formula; space group; case; theory; remark; result
VAl2; Cmmm; using the TiAl2 cell parameters; DFT-r2SCAN; -; "average DOS within approximately ±0.2 eV of the Fermi level 0.705 states/eV per atom; direction-averaged ωp 3.593 eV; mean ρ0 × λ over crystal directions 12.72 10⁻¹⁶ Ω m²"
Cu3Al; R-3m; -; mBEEF; doubtful; "average DOS within approximately ±0.2 eV of the Fermi level 0.266 states/eV per atom; average band velocity magnitude at EF 8.068 10⁵ m/s"
In4GeS3; I4/mmm; uniaxially strained by +1% along [100]; DFT-PBEsol; -; "average DOS within approximately ±0.2 eV of the Fermi level 0.255 states/eV per atom; strain energy per atom 0.550 meV per atom; axial stress under uniaxial loading (tensile positive) 0.861 GPa"
η-AuSn4; Ccce; uniaxially strained by +3% along [100]; DFT-r2SCAN; -; "average DOS within approximately ±0.2 eV of the Fermi level 0.428 states/eV per atom; axial stress under uniaxial loading (tensile positive) 1.532 GPa"
Cu2HgPbS4; I-42m; at p = 1 GPa; DFT-r2SCAN; -; average DOS within approximately ±0.2 eV of the Fermi level 0.229 states/eV per atom
CsCl-type HfRh; -; -; DFT-PBEsol; -; "average DOS within approximately ±0.2 eV of the Fermi level 0.888 states/eV per atom; average band velocity magnitude at EF 5.702 10⁵ m/s"
diniobium carbide (Nb2C); P-3m1; uniaxially strained by -3.6% along [0001]; optB88-vdW; -; "average DOS within approximately ±0.2 eV of the Fermi level 0.549 states/eV per atom; average band velocity magnitude at EF 3.203 10⁵ m/s; strain energy per atom 21.46 meV per atom; axial stress under uniaxial loading (tensile positive) -13.25 GPa"
Y3AsBi2; P-3m1; on the lattice of Y3PBi2; DFT-PBEsol; -; average DOS within approximately ±0.2 eV of the Fermi level 0.203 states/eV per atom
Ti3Rh2CoAl3; P-62m; -; DFT-PBEsol; -; "average DOS within approximately ±0.2 eV of the Fermi level 0.634 states/eV per atom; spin polarization ratio near the Fermi energy 17.22 %; shear modulus (VRH average) 59.23 GPa; Young's modulus E in the Hill approximation 158.7 GPa; elastic constant C11 262.9 GPa; elastic constant C12 149.1 GPa"
omega-phase titanium; -; -; DFT-HSE06; doubtful: the average over energy may be far from the value at the Fermi level itself, and can even change the other way; average DOS within approximately ±0.2 eV of the Fermi level 0.421 states/eV per atom
TiZn2Si; P4/mmm; +2% biaxial strain in the (001) plane, other dimensions held; DFT (LDA); -; "average DOS within approximately ±0.2 eV of the Fermi level 0.297 states/eV per atom; average band velocity magnitude at EF 6.286 10⁵ m/s; strain energy per atom 11.10 meV per atom; mean biaxial stress (tension positive) 6.304 GPa"
TiRhAg2; I4/mmm; -; DFT-r2SCAN; -; "average DOS within approximately ±0.2 eV of the Fermi level 0.415 states/eV per atom; average band velocity magnitude at EF 4.088 10⁵ m/s"